First-principles data

compound & symmetry & functional & result \\
\hline
C4H5N9Zn & P2_1/c & HSE06 hybrid DFT & calculated band gap 5.62 eV \\
Sc5HfPt6 & Immm & r2SCAN meta-GGA & reflectance (450 nm) 13 %; reflectance (550 nm) 51 %; reflectance (633 nm) 61 %; reflectance (650 nm) 62 % \\
ZrTiGe2Sb2 & P4mm & r2SCAN meta-GGA & resistivity times mean free path along worst axis 55.1 ×10⁻¹⁶ Ω m² \\
Cu4Zn2Ge & Cmmm & r2SCAN meta-GGA & field gradient Vzz (Zn) -6.95 ×10²¹ V/m²; field gradient's asymmetry (Zn) 0.72; quadrupole coupling size (Zn) 20.5 MHz; highest NQR line (Zn) 5.68 MHz; field gradient Vzz (Ge) 8.93 ×10²¹ V/m²; field gradient's asymmetry (Ge) 0.87 \\